crystal & symmetry & system & method & bulk modulus [GPa] \\
\hline
ScAuHg & P4/mmm & - & PET-OMAD-S (machine-learned potential) & 102 \\
Ag4Bi & C2/m & on the lattice of Ag4Sn & DFT-PBEsol & 134 \\